Within HSE06 hybrid DFT, Cu2Ni13V3 [Cmmm] is found to have a computed band gap of 0.0 eV. Zn3Ru [I4/mmm] was studied in r2SCAN meta-GGA, where its computed band gap equals 0.0 eV.